Calculations on the KAg₂PSe₄(100) surface in I4̄2m, tetragonal (3.4 Å film) with r2SCAN+rVV10 yield an electron affinity of 3.32 eV. With HSE12s, we obtain for the Cd₆S₂Se₃Te(101̄0) surface in P31m, trigonal (19.3 Å film) an electron affinity of 4.17 eV.